First-principles data

rev-vdW-DF2 predicts that the band of the skeletal bend at CH bonded to two C and Ir (mixed with the rock of CH2 bonded to two C; the highest in wavenumber of 4 such; one mode per cell) at the reacting site after the step O-H* + Ir(MeCp)(chd) → O-Ir(chd)* + MeCpH (chd = 1,3-cyclohexadiene) on Q³ α-cristobalite SiO2(101) surface (4.9 SiOH nm⁻²) (simulation cell of 1.6 nm²) (remark: such values missed their lab check in r2SCAN+rVV10; the product may have lower forms) has a harmonic wavenumber of 997 cm-1.
PBEsol at r2SCAN's lattice gives N on O's site in HfO2 [Pca21] (charge +2, at a 3-fold site of O, C1 symmetry, local vibrational mode: the only one, mainly a stretch of O-N) (remark: its lab check passed, but had no case like this) a harmonic wavenumber of 970 cm-1.
DFT-PBEsol predicts that the band of the scissor of NH2 bonded to Si (5 modes per cell) at the reacting site before the step Ru(dmbd)(CO)3 → Ru(dmbd)(CO)2* + CO (dmbd = 2,3-dimethylbutadiene) on (0001)-oriented β-Si3N4 with 6.0 NH2 and 6.0 NH surface species per nm² (simulation cell of 1.5 nm²) (remark: such values missed their lab check in r2SCAN+rVV10) has a harmonic wavenumber (intensity-weighted mean) of 1445 cm-1.
r2SCAN+rVV10 gives a gain peak (mostly the antisymmetric deformation of BH3 bonded to Si) in the infrared difference spectrum (after less before, reacting groups only, field normal to the surface, 20 cm-1 line width) of the step B2H6(g) → BH3* + BH3(g) (at two neighbouring top atoms (bare Si and bare Si)) on Si(111) surface with all other sites capped by H (simulation cell of 1.2 nm²) (remark: the product may have lower forms) a harmonic wavenumber of 1053 cm-1.
r2SCAN+rVV10 gives a loss peak (mostly the bend of OH bonded to In and Zr) in the infrared difference spectrum (after less before, reacting groups only, field normal to the surface, 20 cm-1 line width) of the step O-ZrCl3* + H2O → O-ZrCl2(OH)* + HCl (earlier: ZrCl4 binds at O-H and loses Cl as HCl) on amorphous InGaZnO4 surface model (OH coverage = 6.9 nm⁻²) (simulation cell of 1.2 nm²) (remark: such values missed their lab check in r2SCAN+rVV10; one small patch, and a learned potential made the glass; other bonds also changed, which the equation doesn't show; the product may have lower forms) a harmonic wavenumber of 1219 cm-1.
PBEsol at r2SCAN's lattice gives a pair made of Mg-site B and Mg-site Sc (BMg–ScMg) in cubic MgO [Fm-3m] (charge 0, C1 symmetry, local vibrational mode: the 2nd highest of 2, an asymmetric O-B-O stretch) (remark: its lab check passed, but had no case like this) a harmonic wavenumber of 772 cm-1.
r2SCAN+rVV10 predicts that the band of the C-C stretch of CH3 bonded to C (mixed with the C-C stretch of C bonded to three C and Ru; the lower in wavenumber of 2 such; one mode per cell) at the reacting site after the step Ru(dmbd)(CO)3 → Ru(dmbd)(CO)2* + CO* (dmbd = 2,3-dimethylbutadiene) on pristine Mo(110) (simulation cell of 1.1 nm²) (remark: such values missed their lab check in r2SCAN+rVV10; the product may have lower forms) has a harmonic wavenumber of 728 cm-1 and a harmonic wavenumber with D in place of H of 645 cm-1.
HSE06 at r2SCAN's lattice gives a pair made of N-site As and Ga-site B (AsN–BGa) in wurtzite GaN (charge +4, C1 symmetry, local vibrational mode: the highest of 5 found about its light atoms, an asymmetric N-B-N stretch) (remark: further local modes may be missing) a harmonic wavenumber of 1176 cm-1.